First-principles data

Compound & Space group & Functional & Result \\
\hline
cubic NbNi$_{2}$Zn & #225 & DFT (r2SCAN) & bare conduction-electron plasma energy E$_{p}$ 4.10 eV; energy of the lowest plasmon mode 15.51 eV; fraction of incident sunlight absorbed by an opaque specimen 45 %; visible light transmission (VLT) through a 10 nm film 17 %; mean imaginary part of the interband dielectric function from 800 to 2500 nm 28 \\
tetragonal ScZrAu$_{2}$ & #123 & DFT (r2SCAN) & Zr atomic magnetic moment μ(Zr) 0.49 Bohr magnetons \\
orthorhombic Ru$_{6}$Ga$_{5}$Sb & #71 & DFT (r2SCAN) & reflectance dip wavelength 700 nm; R at the reflectance dip 26 % \\
monoclinic Sr$_{2}$MgPt$_{2}$In$_{3}$ & #8 & DFT (r2SCAN) & R at λ = 450 nm 51 %; R at λ = 550 nm 48 %; R at λ = 633 nm 50 %; R at λ = 650 nm 52 % \\